compound; case; functional; remark; electron affinity (EA) [eV]
Bi2 Ge1 Se4; atomically thin sheet; TASK; doubtful; 4.2
copper(II) chloride; atomically thin sheet, uniaxial strain of -2.4% in the sheet plane, transverse to the shortest primitive vector; r2SCAN meta-GGA; -; 6.3
Ga2 In1 Se2 Te1; atomically thin sheet; SCAN; doubtful; 3.9
S1 Se1 W1; atomically thin sheet; r2SCAN+rVV10; doubtful; 4.2
tin monoselenide; atomically thin sheet; DFT-LDA; -; 3.8
InGaSSe; sheet; DFT-LDA; -; 4.0
Sn2SeTe; sheet, -1% biaxial strain in its plane; HSE06 hybrid DFT; -; 3.2
Br3 In2 P3 Si2; atomically thin sheet, in the unit cell of Al2Si2P3Br3; HSE06 hybrid DFT; doubtful; 3.8
ZrNI; sheet, on the lattice of UNI; GGA-PBEsol; -; 4.4
yttrium iodide; atomically thin sheet; PBEsol+SOC; -; 3.8
TiSn2Se6; sheet, +1% biaxial strain in its plane; GGA-PBEsol; -; 5.7
ordered PbSe0.5Te0.5; atomically thin sheet; sX-LDA; doubtful; 3.5
tin disulfide; atomically thin sheet, in-plane ε_xx = ε_yy = -1.2%; GGA-PBEsol; -; 5.1
tin lead selenide (SnPbSe2); atomically thin sheet; PBEsol+D3(BJ); doubtful; 4.2
tin zinc selenide (SnZnSe2); atomically thin sheet, in-plane ε_xx = ε_yy = +1.2%; GGA-PBEsol; doubtful; 4.1
antimony(III) telluride; atomically thin sheet; r2SCAN meta-GGA; -; 4.1